Benchmark for TbO(OH) (P21/m)

### Density
| source | value | notes |
|---|---|---|
| r2SCAN+rVV10 | 7.19 g/cm³ | calculated |
| PBEsol | 7.213 g/cm³ | calculated |
| rev-vdW-DF2 | 7.1 g/cm³ | calculated |
| r2SCAN | 7.11 g/cm³ | calculated |
| experiment | 6980 kg/m³, or 6.98 g/cm³ | monoclinic |